Calculated properties

OFR2 gives Cs3Te2Se2 in P-1 (remark: doubtful: it includes the strain energy of another functional's geometry) a formation energy from the elements of -0.86 eV/atom. PBEsol gives La3YSb3Bi in No. 71 a formation energy from the elements of -1.17 eV/atom. rSCAN gives ordered Ga2P0.5Sb0.5Bi in No. 111 a formation energy from the elements of -0.13 eV/atom. PET-OMat-S (machine-learned potential) predicts that FeZn2Al3Ga3 in No. 189 has a formation energy from the elements of -0.06 eV/atom. SOGGA gives Ni6Zn8Ga in R-3 (remark: doubtful: it includes the strain energy of another functional's geometry) a formation energy from the elements of -0.15 eV/atom. LDA predicts that CaPdCuGa2 in No. 119 has a formation energy from the elements of -0.53 eV/atom. PBEsol gives ordered Li2TlAlSe1.5S2.5 in No. 1 a formation energy from the elements of -0.91 eV/atom. r²SCAN gives WPt12Cu3 in No. 123 (remark: doubtful: it includes the strain energy of another functional's geometry) a formation energy from the elements of -0.17 eV/atom.